Formula & Space group & Method & Volume [Å³ per atom] \\
\hline
Na$_{6}$RaO$_{4}$ & #137 & r2SCAN meta-GGA & 16.9 \\
Cs$_{2}$Ni$_{2}$Mo$_{3}$O$_{12}$ & #198 & r²SCAN+U & 16.5 \\
C$_{15}$H$_{18}$BrNO$_{3}$ & #4 & r²SCAN+rVV10 & 9.2 \\
Sc$_{2}$SbSe & #51 & r2SCAN meta-GGA & 23.6 \\
Sc$_{4}$Ir$_{3}$Pt & #123 & r2SCAN meta-GGA & 16.9 \\
Zr$_{5}$SiSb$_{2}$ & #140 & r2SCAN meta-GGA & 21.0 \\
LaYNi$_{2}$ & #26 & r2SCAN meta-GGA & 21.2 \\
Sc4InGaN2 & P-6m2 & r2SCAN meta-GGA & 16.4 \\
YSc & #62 & r2SCAN meta-GGA & 29.2 \\
Ca$_{2}$CeWO$_{6}$ & #148 & r²SCAN+U & 14.0 \\
ordered Ba$_{0.05}$Sr$_{0.2}$Ca$_{0.75}$ & #123 & r2SCAN meta-GGA & 46.8 \\
Ti$_{2}$Pd$_{5}$ & #15 & r2SCAN meta-GGA & 15.1 \\
LaCrIrO6 & P-31c & r²SCAN+U & 13.1 \\
Na$_{2}$MnNpCl$_{8}$ & #10 & r²SCAN+U & 26.7 \\
Mg2ScSe3 & C2/m & r2SCAN meta-GGA & 20.9 \\
Ag$_{2}$CuGeS$_{4}$ & #82 & r2SCAN meta-GGA & 20.7 \\
CsK$_{2}$F$_{3}$ & #164 & r2SCAN meta-GGA & 21.4 \\
Cs2Li2TiTe4 & C222 & r²SCAN+rVV10 & 35.9 \\
LiGe$_{3}$P$_{3}$ & #26 & r2SCAN meta-GGA & 20.7 \\
CsPbF5 & Imma & r2SCAN meta-GGA & 21.8 \\
Fr2BeTe2 & Ibam & r²SCAN+rVV10 & 40.7 \\
CsCuInP$_{6}$O$_{18}$ & #2 & r2SCAN meta-GGA & 14.7 \\
La$_{2}$YMg$_{3}$Ir$_{2}$Pt & #38 & r2SCAN meta-GGA & 22.0 \\
Sc2ON & R-3m & r2SCAN meta-GGA & 11.2 \\
CuTa$_{2}$O$_{6}$ & #47 & r2SCAN meta-GGA & 11.8 \\
Sb$_{2}$TeCl & #166 & r²SCAN+rVV10 & 32.3 \\
PdCuAl$_{3}$ & #36 & r2SCAN meta-GGA & 14.2 \\
Rb3Cu2F6 & I4/mmm & r2SCAN meta-GGA & 16.7 \\
Na$_{2}$LaInF$_{8}$ & #47 & r2SCAN meta-GGA & 13.5 \\
Ni7GeSb2 & I4/mmm & r2SCAN meta-GGA & 13.7 \\
Sc$_{2}$WRuC$_{3}$ & #8 & r2SCAN meta-GGA & 12.9 \\
CrGa$_{2}$Al$_{8}$ & #12 & r2SCAN meta-GGA & 15.7 \\